Computed values

We ran BEEF-vdW on copper incorporated on the nickel sublattice (CuNi) (site 1 of 5) in Ni14MnMo (#123) (1 out of 28) and found that its electronic density of states near the Fermi level (within about 0.4 eV) is 1.329 states/eV per atom, its spin polarisation near the Fermi level is -26.51 %, its net spin magnetisation per cell is 15.3 μ_B and its maximum site-projected spin moment is 3.278 μ_B.
We ran DFT (PBEsol) on silver incorporated on the zirconium sublattice (AgZr) in Zr2Al4C5 (#166) (1 out of 6) and found that its electronic density of states near the Fermi level (within about 0.4 eV) is 0.264 states/eV per atom.
We ran DFT (r2SCAN) on a neutral vacant iridium site (VIr) (next to 10 Ir and 2 Ta) in Ir7Ta (#225) (32-site supercell) and found that its electronic density of states near the Fermi level (within about 0.4 eV) is 0.754 states/eV per atom.
When Co4Mn3Si (#139) is calculated with DFT (r2SCAN), the electronic density of states near the Fermi level (within about 0.4 eV) is 0.559 states/eV per atom, the spin polarisation near the Fermi level is 67.66 % and the maximum site-projected spin moment is 3.186 μ_B.
When RhCoMg2Si (#26) is calculated with DFT (LDA), the electronic density of states near the Fermi level (within about 0.4 eV) is 0.508 states/eV per atom.
When CoHf4Zr (#123) is calculated with GAM, the electronic density of states near the Fermi level (within about 0.4 eV) is 1.170 states/eV per atom.
When a neutral vacant germanium site (VGe) (4-fold site) in GeS (#38) (24-site supercell) is calculated with DFT (r2SCAN), the electronic density of states near the Fermi level (within about 0.4 eV) is 0.258 states/eV per atom.
When Nb2PdSe3S3 (#8) is calculated with optB88-vdW, the electronic density of states near the Fermi level (within about 0.4 eV) is 0.196 states/eV per atom.
When iridium incorporated on the platinum sublattice (IrPt) in hexagonal SnPt (1 out of 16) is calculated with hybrid DFT (HSE06) (remark: doubtful), the electronic density of states near the Fermi level (within about 0.4 eV) is 0.266 states/eV per atom.
We ran rMS-RPBEl on a neutral Ti vacancy in Zr2TiSn (P4/mmm) (32-atom cell) and found that its electronic density of states near the Fermi level (within about 0.4 eV) is 1.228 states/eV per atom.
When tin incorporated on the indium sublattice (SnIn) (site 6 of 6) in In6IrSe2S (#1) (dopant: Sn, 5.56%) is calculated with DFT (PBEsol) (remark: doubtful: the cells may differ in a second way, such as a distortion that only some of them made, so their differences needn't come from the stated change), the electronic density of states near the Fermi level (within about 0.4 eV) is 0.207 states/eV per atom.
When a neutral vacant barium site (VBa) in Al3AgBa (#107) (25-site supercell) is calculated with HISS, the electronic density of states near the Fermi level (within about 0.4 eV) is 0.373 states/eV per atom.
We ran DFT (r2SCAN) on cobalt incorporated on the iridium sublattice (CoIr) in AuIr2Ti2 (#127) (1 out of 12) and found that its electronic density of states near the Fermi level (within about 0.4 eV) is 0.558 states/eV per atom.
When MAX-phase GaTi2N is calculated with OFR2, the electronic density of states near the Fermi level (within about 0.4 eV) is 0.432 states/eV per atom.
We ran DFT (LDA) on B20 NiSi (P213) and found that its electronic density of states near the Fermi level (within about 0.4 eV) is 0.364 states/eV per atom.
When titanium incorporated on the niobium sublattice (TiNb) in Mo2W5Nb (#139) (1 out of 4) is calculated with optPBE-vdW, the electronic density of states near the Fermi level (within about 0.4 eV) is 0.460 states/eV per atom.
When lithium incorporated on the palladium sublattice (LiPd) (4-fold site) in Ga2Pd7Sc (#139) (dopant: Li, 7.14%) is calculated with rSCAN, the electronic density of states near the Fermi level (within about 0.4 eV) is 0.255 states/eV per atom.
When Y4CTe2 (#2) is calculated with DFT (PBEsol), the electronic density of states near the Fermi level (within about 0.4 eV) is 0.687 states/eV per atom.
We ran r²SCAN+D3(BJ) on PtSeTe (#164) and found that its electronic density of states near the Fermi level (within about 0.4 eV) is 0.325 states/eV per atom.
We ran DFT (LDA) on neutral tin on the rhodium site (SnRh) (site 2 of 3) in BiSn3Rh4Sr2 (#115) (30-site supercell) and found that its electronic density of states near the Fermi level (within about 0.4 eV) is 0.590 states/eV per atom.
We ran HSEsol on iodine incorporated on the selenium sublattice (ISe) in SnCu2MgSe4 (#111) (1 out of 16) (remark: doubtful: the average over energy may be far from the value at the Fermi level itself, and can even change the other way) and found that its electronic density of states near the Fermi level (within about 0.4 eV) is 0.085 states/eV per atom.
When silicon incorporated on the tin sublattice (SiSn) in Heusler SnRu2Zr (1 out of 8) is calculated with r²SCAN+SOC, the electronic density of states near the Fermi level (within about 0.4 eV) is 0.201 states/eV per atom.
When a neutral Sn vacancy (site 1 of 2) in β-LiSn (I41/amd) (24-atom cell) is calculated with DFT (LDA), the electronic density of states near the Fermi level (within about 0.4 eV) is 0.324 states/eV per atom.
When neutral titanium on the ruthenium site (TiRu) (site 2 of 2) in Ru2Ti3 (#123) (40-site supercell) is calculated with DFT (PBEsol), the electronic density of states near the Fermi level (within about 0.4 eV) is 0.709 states/eV per atom.